First-principles data

| crystal | case | theory | remark | result |
|---|---|---|---|---|
| H at a regular Si–Si bond near the interface of SiO₂ on Si₀.₅Ge₀.₅(001) held at the Si lattice constant by strain | distance from interface 1 into the Si₀.₅Ge₀.₅: 1.6 Å | HSE06 | one site in one model; not checked against measurements | energy released on binding a free H atom, with the defect in charge state +1 both before and after 2.73 eV; E_bind(H) (relative to the isolated atom, εF at the VBM of Si₀.₅Ge₀.₅, positive if exothermic) 1.34 eV |
| C replacing O, plus added H, near the interface of an amorphous Al₂O₃ layer on amorphous InGaZn₄O₇ | 1.9 Å deep in a-InGaZn₄O₇, measured from interface 1 | HISS | one site in one model; includes a wider rearrangement of the stack; not checked against measurements | energy released on binding a free H atom, with the defect in charge state +3 both before and after 2.30 eV; energy released on binding a free H atom, with the defect in charge state +1 both before and after 3.31 eV; energy released on binding a free H atom, with the defect in charge state -1 both before and after 2.74 eV; E_bind of H (isolated-atom reference, positive = stable against loss of the atom), EF at the amorphous InGaZn₄O₇ CBM 2.23 eV |
| Sb on Si's site with added H near the interface of nitrided SiO2 on the polar faces of 4H-SiC | 3.1 Å inside 4H-SiC at interface 1 with nitrided SiO₂ (Si face, (0001)) | HSE06 | one site in one model; its depth differs with its charge; not checked against measurements | energy released on binding a free H atom, with the defect in charge state +1 both before and after 1.71 eV; energy released on binding a free H atom, with the defect in charge state 0 both before and after 3.65 eV; BE vs. free H atom (EF at 4H-SiC VB edge, positive = bound) 2.88 eV; energy gain on capture of a neutral H atom from vacuum (Fermi level at the centre of the 4H-SiC gap, positive if exothermic) 2.25 eV; hydrogen binding energy referenced to the isolated atom in the n-type limit (Fermi energy at the CBM of 4H-SiC, positive if favorable) 3.58 eV |
| an O vacancy with added H near the interface of amorphous HfO2 on amorphous InGaZnO4 | 2.0 Å into the amorphous InGaZnO4 from interface 2 | HISS | one site in one model; a nearby site is lower; a lower state of another sort isn't counted; a lower structure may be missing; the passivant doesn't stay bonded at the defect; includes a wider rearrangement of the stack; its depth differs with its charge; not checked against measurements | binding energy Eb referenced to an isolated H atom, positive for a bound state, for the Fermi level at the valence band maximum of amorphous InGaZnO₄ 5.88 eV; Eb(H) at EF = midgap of a-InGaZnO₄ (vs. free H atom, Eb > 0 means bound) 4.11 eV |